Simulation summary

Formula & Symmetry & Case & Theory & Remark & Result \\
\hline
m-hafnia & - & nearest-neighbor Sr_{Hf}–V_{O} pair, charge -1, spin 1/2, on the O site with 3 Hf at a mean 2.08 Å, about C1 symmetry, nucleus: O with 4 Hf at 2.15 to 2.29 Å, 2.15 Å from the atom with the most spin & PBEsol on HSE06 geometries & - & isotropic hyperfine interaction with the oxygen-17 nucleus -25.0 MHz; anisotropic part b of the ¹⁷O hyperfine interaction (A∥ = a_iso + 2b) -2.24 MHz; ¹⁷O quadrupole coupling constant -0.97 MHz; site spin magnetisation (Voronoi-cell integration) 0.019 electrons \\
α-quartz silicon dioxide & P3221, No. 154 & Re_{Si}, charge 0, spin 1/2, about C2 symmetry, nucleus: O with 2 Si at 1.61 to 1.62 Å, 3.47 Å from the atom with the most spin, mean of 2 alike & DD-PBE0 on HSE06 geometries & - & isotropic hyperfine interaction with the oxygen-17 nucleus -0.39 MHz; anisotropic part b of the ¹⁷O hyperfine interaction (A∥ = a_iso + 2b) -0.27 MHz; ¹⁷O quadrupole coupling constant -5.59 MHz; site spin magnetisation (Voronoi-cell integration) 0.000 electrons \\
theta-aluminum oxide & - & nearest-neighbor Ga_{Al}–Mg_{Al} pair, charge 0, spin 1/2, on the Al site with 4 O at a mean 1.77 Å and the Al site with 6 O at a mean 1.93 Å, about C1 symmetry, nucleus: O with 3 Al at 1.76 to 1.90 Å, 2.92 Å from the atom with the most spin & DFT-HSE06 & HSE06, which gave the structure, may spread the hole too far & isotropic hyperfine interaction with the oxygen-17 nucleus -6.77 MHz; anisotropic part b of the ¹⁷O hyperfine interaction (A∥ = a_iso + 2b) -7.09 MHz; ¹⁷O quadrupole coupling constant 2.41 MHz; EFG asymmetry parameter η 0.26; site spin magnetisation (Voronoi-cell integration) 0.038 electrons; integrated s spin density inside the atomic PAW sphere 0.001 electrons \\
monoclinic ZrO2 & P21/c & Co on Zr's site, charge 0, spin 5/2, about C1 symmetry, nucleus: O with 3 Zr at 2.13 to 2.30 Å and 1 Co at 2.15 Å, 2.15 Å from the atom with the most spin & r2SCAN on HSE06 geometries & in a test radical the isotropic part was over 25% off the all-electron value & isotropic hyperfine interaction with the oxygen-17 nucleus -9.61 MHz; anisotropic part b of the ¹⁷O hyperfine interaction (A∥ = a_iso + 2b) -2.62 MHz \\